Q: What does r2SCAN give for Ba7AgAu4 in Cm?
A: The free-carrier plasma frequency is 1.99 eV, the root mean square (RMS) electron velocity on the Fermi surface is 3.07 ×10⁵ m/s, the ρ_0λ product is 40.3 ×10⁻¹⁶ Ω m², the lowest free-carrier plasma energy is 1.63 eV, the ħω_p (max) is 2.25 eV and the ρλ product along the best axis is 31.7 ×10⁻¹⁶ Ω m².

Q: What does r2SCAN give for Nb₃Zn in No. 221?
A: The free-carrier plasma frequency is 6.32 eV, the root mean square (RMS) electron velocity on the Fermi surface is 4.41 ×10⁵ m/s and the ρ_0λ product is 6.10 ×10⁻¹⁶ Ω m².